formula	system	theory	remark	k$_{ion}$ (Maxwellian electrons, k$_{BT}$ = 2 eV) [m³/s]	k$_{ion}$ (Maxwellian electrons, k$_{BT}$ = 3 eV) [m³/s]
gaseous MnH(CO)5	name: pentacarbonylhydridomanganese	binary-encounter-Bethe (BEB) theory on Hartree-Fock orbitals with an ωB97M-V threshold	not checked against measurements; its ionization threshold is unsure	3.8e-16	2.6e-15